{"compound": "Li3AuZnGaAs3", "space_group": "C2221", "system": "(011) surface", "method": "DFT-r2SCAN", "E_surf [J m-2]": 0.49}
{"compound": "Fe3CoSi4", "space_group": "P3", "system": "(02-21) face", "method": "DFT-PBEsol", "E_surf [J m-2]": 2.71}
{"compound": "La4Cu2O9", "space_group": "Pbcn", "system": "(211) face", "method": "r2SCAN+U", "E_surf [J m-2]": 1.13}
{"compound": "Pd6TeO8", "space_group": "Fm-3m", "system": "(100) face", "method": "r2SCAN+rVV10", "E_surf [J m-2]": 1.10}
{"compound": "HgIn2Te4", "space_group": "P-42m", "system": "(001) surface", "method": "r2SCAN+rVV10", "remark": "may be polar", "E_surf [J m-2]": 0.50}
{"compound": "(BF3)(SOF2)(CF4)2", "space_group": "P1", "system": "(111) face", "method": "r2SCAN+D4", "E_surf [J m-2]": 0.07}
{"compound": "SnGe3O8", "space_group": "Immm", "system": "(011) face", "method": "DFT-r2SCAN", "E_surf [J m-2]": 1.19}
{"compound": "Rb3KLi2Fe2F12", "space_group": "R3m", "system": "(01-15) face", "method": "DFT-r2SCAN", "remark": "may be polar", "E_surf [J m-2]": 0.47}
{"compound": "tantalum monoboride", "space_group": "Cmcm", "system": "(041) face", "method": "DFT-r2SCAN", "E_surf [J m-2]": 3.65}
{"compound": "CaPt3O6", "space_group": "C2/m", "system": "(10-1) face", "method": "DFT-r2SCAN", "E_surf [J m-2]": 0.28}
{"compound": "Cu(CO2)(BF4)", "space_group": "C2", "system": "(100) face", "method": "r2SCAN+U+rVV10", "E_surf [J m-2]": 0.10}
{"compound": "nickel monogermanide", "space_group": "P6/mmm", "system": "(20-21) face, spin polarisation off", "method": "DFT-r2SCAN", "E_surf [J m-2]": 1.12}
{"compound": "Ni6PtO8", "space_group": "Fm-3m", "system": "(210) surface", "method": "r2SCAN+U", "remark": "may be polar", "E_surf [J m-2]": 1.83}
{"compound": "Pd3PtZn4", "space_group": "I4/mmm", "system": "(100) surface", "method": "DFT-r2SCAN", "E_surf [J m-2]": 1.56}
{"compound": "HgTa3O7F3", "space_group": "Amm2", "system": "(001) surface", "method": "DFT-r2SCAN", "remark": "perhaps lowered by a distortion", "E_surf [J m-2]": 0.84}
{"compound": "ZnAl2SiN4", "space_group": "P21", "system": "(100) face", "method": "DFT-r2SCAN", "E_surf [J m-2]": 2.24}